First-principles data

According to LDA, Co₅Al (P-62m) (+1% biaxial strain in the (0001) plane) has a magnetic moment per atom of 1.0 μB per atom.